Simulation summary

Crystal; Symmetry; Case; Functional; Remark; Defect formation enthalpy ΔHf [eV]
CdZn5S4Se2; Pm; neutral S-on-Se antisite (site 1 of 2), 24-atom cell, from the pure elements; PBEsol; -; -0.23
GaAlBi2; R3m, No. 160; neutral H interstitial, pure-element reservoirs, 28-atom supercell; r²SCAN+SOC; doubtful: it includes the strain energy of another functional's geometry; 1.30